Calculated properties

niobium arsenide Nb3As (#86), (100)-oriented surface, outermost layer Nb, subsurface As; DFT (r2SCAN); surface energy: 2.23 J/m²
(101) intermetallic NiPt2 surface (#139), outermost layer Pt, subsurface Pt; DFT (r2SCAN); work function: 5.12 eV